r2SCAN+rVV10 predicts that Cs₂AgTaS₄ in P-1 has a density of 4.71 g/cm³, an energy above competing phases of 7 meV/atom and a cohesive energy of 4.42 eV/atom.
r2SCAN meta-GGA predicts that Tl₂La₂Ti₃O₁₀ in I4/mmm has an energy of formation of -3.08 eV per atom.
r2SCAN meta-GGA gives BaCa(CO3)2 in P21/m a theoretical least direct gap of 5.44 eV.
DFT (PBE) predicts that La₃Y₃ScPd₃ in P6₃mc has a largest atomic moment of 0.10 μB, a magnetisation of 0.03 T, a size of the spin polarisation at Fermi level of 4 % and a lead of parallel spins over the best other order of 3 meV per magnetic atom.